Within r2SCAN+rVV10, Si0.5Ge0.5(100)-(2×1) with one H per dimer atom, after adsorption of 2.4 HF per nm² (periodic surface cell, 1.23 nm² in area) (remark: a rebuilt layer, which a real surface needn't reach; one random arrangement of the alloy) is found to have a mean Bader charge before the modification (surface Ge bonded to 1 H of the added atoms) of 0.09 e, a mean Bader charge after the modification (surface Ge bonded to 1 H of the added atoms) of 0.45 e, a mean length of the intact back bonds to Ge, Si before the modification (surface Ge bonded to 1 H of the added atoms) of 2.412 Å and a mean length of the intact back bonds to Ge, Si after the modification (surface Ge bonded to 1 H of the added atoms) of 2.385 Å.
Within HSE06-D3//r2SCAN+rVV10, atomic Cl on bare a-HfO2 (surface coverage 0.84 /nm²) (remark: not checked against measurements; one small patch, and a learned potential made the glass) is found to have an adsorption energy (negative if bound) of -1.71 eV and an adsorption energy (against half a free Cl2 molecule) of -0.39 eV.
Within LAK on r2SCAN geometries, a Ga atom (neighbours O at 1.83, 1.85, 1.87 and 1.88 Å; nearest metal Ga at 3.03 Å; 4.53 Å from the defect) at an O vacancy (charge +1; the missing O was bonded to 2 Ga and 1 Zn; nearest metals Ga at 1.7 Å, Ga at 1.8 Å, Zn at 2.2 Å, Zn at 3.0 Å and Ga at 3.0 Å) in gallium zinc oxide (amorphous, 2 Ga per 1 Zn) (remark: not checked against measurements; a learned potential made the glass; the isotropic part lacks core polarization; this form is never the stable one in HSE06) is found to have an isotropic ⁶⁹Ga hyperfine coupling of 54.2 MHz, a principal ⁶⁹Ga hyperfine value (smallest in size) of 51.3 MHz, a principal ⁶⁹Ga hyperfine value (middle in size) of 51.6 MHz and a principal ⁶⁹Ga hyperfine value (largest in size) of 59.6 MHz.
Within rev-vdW-DF2, a single aluminum atom on the ruthenium (0001) surface covered by a full monolayer of hydrogen at fcc hollow sites (remark: the same calculation in r2SCAN+rVV10 missed its lab check on barriers) is found to have a hopping diffusion barrier in the easiest direction of 0.193 eV.
The reaction Zr* + 4 F* + HCOOH(g) → Zr vacancy + ZrF3(HCOO)(g) + HF(g) at a top Zr atom (originally bonded to already come out onto the surface, 6.4 Å from its site, and has 6 F) on F-covered monoclinic ZrO2(-111), 18.0 F atoms/nm² (1.33 nm² supercell with the surface rebuilt) was studied in r2SCAN+rVV10 (remark: this method missed its lab check on which materials etch; the surface has many rebuilt forms, and lower ones may exist; the surface is metastable, as it has a lower form), where its overall reaction energy per atom removed equals 2.74 eV.
Within PBEsol on rescaled r2SCAN geometries, the O–vacancy complex in cubic Ir [Fm-3m, #225] (O neighboring 3 Ir, incl. vacancy formation, μ_O from O2(g)) (remark: not checked against measurements) is found to have a solution energy (without zero-point energy) of 1.97 eV and a solution energy (with zero-point energy from r2SCAN) of 2.02 eV.
The reaction MoO2Cl2 → MoO2Cl* + Cl* at a full inhibitor layer of acetic acid (bound by AcOH → C2H3O2* + ½ H2; 6.8 per nm²) on bare (0001) face of cobalt (1.47 nm² of surface per supercell) was studied in rev-vdW-DF2//r2SCAN+rVV10 (remark: not checked against measurements), where its reaction energy (from the separated reactants to the adsorbed products) equals 0.03 eV.
Within CCSD(T)//ωB97X-D3(BJ), the gas-phase dissociative ionization e⁻ + Ge(O)Me2 → GeMe2 + O⁺ + 2 e⁻ (remark: not checked against measurements; a structure keeps a stray imaginary mode) is found to have a thermochemical threshold energy at 0 K of 18.36 eV.
Within HSE06 on r2SCAN+rVV10 geometries, rock salt GaN with Li on 12.5% of the cation sites and Nb on 12.5% of the cation sites (stress-free, one quasi-random Ga36Li6Nb6N48 cell) (remark: not checked against measurements) is found to have a highest filled level relative to the wurtzite phase's (aligned at the anions) of -0.94 eV and a lowest empty level relative to the wurtzite phase's (aligned at the anions) of 0.36 eV.
a 3-layer stack of WSi2N4 in AbBcBbA BcCaCcB AbBcBbA stacking (sites lettered from the bottom, anions in capitals) was studied in LDA (remark: not checked against measurements), where its valence band maximum relative to the vacuum above equals -5.324 eV and its conduction band minimum relative to the vacuum above equals -3.418 eV.
a Si dangling bond (backed by two Ge and one Si) near the interface of HfO2/SiO2 on Si0.75Ge0.25(001) strained to Si (0.6 Å into the Si0.75Ge0.25 from interface 4, the lower (001) face of Si0.75Ge0.25 against SiO2, total charge +1, reaction: Si-H → bare Si + H in a nearby bond) was studied in r2SCAN (remark: one path at one site in one model; only H's modes are counted; the same calculation in HSE06 missed its lab check), where its zero-point correction to the forward barrier (with hydrogen) equals -0.071 eV, its zero-point correction to the forward barrier (with deuterium) equals -0.050 eV, its zero-point correction to the reverse barrier (with hydrogen) equals -0.077 eV, its zero-point correction to the reverse barrier (with deuterium) equals -0.054 eV, its zero-point correction to the reaction energy (with hydrogen) equals 0.005 eV and its zero-point correction to the reaction energy (with deuterium) equals 0.004 eV.
A substitutional Ag impurity at the Ti site in tetragonal Al3Ti [I4/mmm, #139] (chemical potentials bounded by the elemental phases or spontaneous vacancy formation, competing compounds not considered) was studied in RPBE on r2SCAN geometries (remark: not checked against measurements), where its solution energy (Ti-rich, Ag from bulk Ag) equals 1.98 eV and its solution energy (Al-rich, Ag from bulk Ag) equals 0.43 eV.
N on O's site in amorphous In-Zn oxide (In:Zn = 1:3) (at an O site originally bonded to Zn at 1.96 Å, Zn at 1.96 Å, Zn at 1.99 Å, In at 2.18 Å, Fermi level at the conduction band minimum, against ½N2 and ½O2) was studied in r2SCAN (remark: a learned potential made the glass; not checked against measurements, and a related check on crystals missed; one site in one model; may include the glass's own relaxation; in a larger cell the conduction band may take its electrons), where its formation energy (charge +1) equals 5.38 eV and its formation energy (charge -1) equals 4.56 eV.
A Zn atom (bonded to 3 O and 1 H; to 4 O without the defect; 1.99 Å from the defect) at an O vacancy holding one H (charge +1; as H on metal; the missing O was bonded to 1 In and 3 Zn; nearest metals Zn at 1.8 Å, Zn at 2.0 Å, In at 2.2 Å, Zn at 2.6 Å and Ga at 3.3 Å) in amorphous InGaZnO4 was studied in r2SCAN (remark: not checked against measurements; a learned potential made the glass; without the cell's charged background, about 0.2 eV higher per unit of positive charge; with the core hole its sign may differ), where its initial-state Zn 1s binding-energy shift (relative to its element's mean in the defect-free film) equals 0.70 eV and its initial-state Zn 1s binding-energy shift (relative to the same atom without the defect) equals 0.76 eV.
Within r2SCAN, wurtzite Al0.83Sc0.17N with 33.3% Ga on the cation sublattice (zero stress, single Al24Ga16Sc8N48 SQS, homogeneous polarization switching via the nonpolar h-BN-like phase) (remark: not checked against measurements) is found to have a switching barrier of 260.0 meV per formula unit and an energy of the reversed state relative to the start, with the dopants left in place of 1.9 meV per formula unit.
Within PBEsol on HSE06 geometries, a substitutional Mn impurity at the Si site in 4H-CSi (4H polytype, charge -2, spin 5/2, on the hexagonal site of Si, about C3v symmetry, nucleus: Mn with 4 C at 2.06 to 2.07 Å, part of the defect and with the most spin) (remark: not checked against measurements) is found to have a quadrupole coupling eQVzz/h of ⁵⁵Mn of 2.96 MHz.